DFT results

With HSE, we obtain for Cs3Li2UCl9 (space group P-3m1) a computed smallest direct band-gap energy E$_g$,dir of 3.30 eV.
Calculations on BaGeSiS$_4$ (space group P2$_1$/m, No. 11) with r²SCAN+rVV10 yield a computed smallest direct band-gap energy E$_g$,dir of 2.78 eV.
With HSE, we obtain for C11H18O3 (space group P21) a computed smallest direct band-gap energy E$_g$,dir of 5.78 eV and a computed band-gap energy (incl. SOC) of 5.67 eV.
Calculations on MnHgIO$_6$ (space group C2, No. 5) with HSE yield a computed smallest direct band-gap energy E$_g$,dir of 1.53 eV.
Calculations on C$_{12}$H$_{28}$N$_4$O$_2$P$_2$ (space group P-1, No. 2) with HSE yield a computed smallest direct band-gap energy E$_g$,dir of 4.14 eV and a computed band-gap energy (incl. SOC) of 4.02 eV.
With HSE, we obtain for MgNaPO$_4$ (space group Pnma, No. 62) a computed smallest direct band-gap energy E$_g$,dir of 6.91 eV and a computed band-gap energy (incl. SOC) of 6.91 eV.
With HSE, we obtain for FeCaTeO$_6$ (space group P-31c, No. 163) a computed smallest direct band-gap energy E$_g$,dir of 1.75 eV and a computed band-gap energy (incl. SOC) of 1.62 eV.
With HSE, we obtain for Sn4TeS3 (space group Pmn21) a computed smallest direct band-gap energy E$_g$,dir of 0.79 eV, a computed band-gap energy (incl. SOC) of 0.61 eV and a computed minimum vertical band gap in the presence of SOC of 0.62 eV.